rhombohedral cesium silver iron fluoride Cs2AgFeF6 (space group R-3m)
functional: r2SCAN+U
net magnetic moment: 0.00 μB per atom

Na2CdSe2 (space group I-42d)
functional: r2SCAN+rVV10
net magnetic moment: 0.00 μB per atom

orthorhombic CsLiGeF6 (space group Imma)
functional: r2SCAN meta-GGA
net magnetic moment: 0.00 μB per atom

orthorhombic intermetallic TiFeCo2Al2 (space group Imm2)
functional: r2SCAN meta-GGA
remark: the magnetic order is undecided
net magnetic moment: 0.01 μB per atom

Rb3K11Br14 (space group Imm2)
functional: r2SCAN+rVV10
net magnetic moment: 0.00 μB per atom

Cr2AgC (space group P-6m2)
functional: r2SCAN meta-GGA
net magnetic moment: 0.00 μB per atom

Pr6Fe13Cu (space group I4/mcm)
functional: r2SCAN meta-GGA
remark: 4f moments left out
net magnetic moment: 1.57 μB per atom

orthorhombic sodium silver fluoride Na5Ag2F8 (space group Immm)
functional: r2SCAN meta-GGA
net magnetic moment: 0.00 μB per atom

cubic intermetallic Li3ScBi2 (space group Pn-3m)
functional: r2SCAN+rVV10
net magnetic moment: 0.00 μB per atom

Mg2NiReO6 (space group R3)
functional: r2SCAN+U+rVV10
net magnetic moment: 0.00 μB per atom

rhombohedral LuTeI (space group R3m)
functional: r2SCAN+rVV10
net magnetic moment: 0.00 μB per atom

hexagonal intermetallic HfPtGa (space group P63/mmc)
functional: DFT (PBE)
net magnetic moment: 0.00 μB per atom

triclinic lithium vanadium oxide Li2V7O9 (space group P-1)
functional: r2SCAN meta-GGA
remark: the magnetic order is undecided
net magnetic moment: 0.14 μB per atom

tetragonal potassium niobium bromide KNbBr6 (space group I-4)
functional: r2SCAN+rVV10
net magnetic moment: 0.00 μB per atom

triclinic palladium chloride PdCl2 (space group P-1)
functional: r2SCAN+rVV10
net magnetic moment: 0.00 μB per atom

cubic manganese oxide Mn2O3 (space group Im-3)
functional: r2SCAN meta-GGA
net magnetic moment: 1.10 μB per atom

KNaPdC2 (space group P-3m1)
functional: r2SCAN+rVV10
net magnetic moment: 0.00 μB per atom

monoclinic thallium silver copper selenide TlAg4CuSe3 (space group P2)
functional: r2SCAN meta-GGA
net magnetic moment: 0.00 μB per atom

GeTa4O12 (space group I-4)
functional: r2SCAN meta-GGA
net magnetic moment: 0.00 μB per atom

Co4N (space group P-3m1)
functional: r2SCAN meta-GGA
net magnetic moment: 0.00 μB per atom

monoclinic lithium cobalt aluminum oxide Li2CoAlO4 (space group C2/m)
functional: r2SCAN+U
net magnetic moment: 0.00 μB per atom

rhombohedral sodium chromium vanadium fluoride NaCrVF6 (space group R3)
functional: r2SCAN+U
net magnetic moment: 0.00 μB per atom

monoclinic iron scandium ruthenium oxide FeScRu2O8 (space group P2/c)
functional: r2SCAN+U
net magnetic moment: 0.00 μB per atom

orthorhombic barium palladium oxide Ba2PdO3 (space group Immm)
functional: r2SCAN+rVV10
net magnetic moment: 0.00 μB per atom

tetragonal cesium rubidium mercury fluoride Cs2RbHgF5 (space group P4mm)
functional: r2SCAN meta-GGA
net magnetic moment: 0.00 μB per atom

CaMn2Sn2 (space group I4/mmm)
functional: r2SCAN meta-GGA
net magnetic moment: 0.00 μB per atom

Nb2AuC (space group P63/mmc)
functional: r2SCAN+rVV10
net magnetic moment: 0.00 μB per atom

orthorhombic lithium calcium copper nitride LiCa2CuN2 (space group Pmmm)
functional: r2SCAN meta-GGA
net magnetic moment: 0.00 μB per atom

monoclinic lutetium technetium oxide Lu2TcO5 (space group C2/m)
functional: r2SCAN meta-GGA
net magnetic moment: 0.25 μB per atom

triclinic radium barium uranium oxide Ra2BaUO6 (space group P1)
functional: r2SCAN meta-GGA
net magnetic moment: 0.00 μB per atom

perovskite BaUS3
functional: r2SCAN+rVV10
remark: the magnetic order is undecided
net magnetic moment: 0.40 μB per atom

trigonal manganese nickel phosphide MnNi2P2 (space group P-3m1)
functional: r2SCAN+rVV10
net magnetic moment: 0.00 μB per atom